DFT results

With r²SCAN, we obtain for the 99Ru Mössbauer spectrum of Zr4Ru3Pd (space group Pmmm) a mean isomer shift δ with respect to metallic ruthenium of -0.01 mm/s.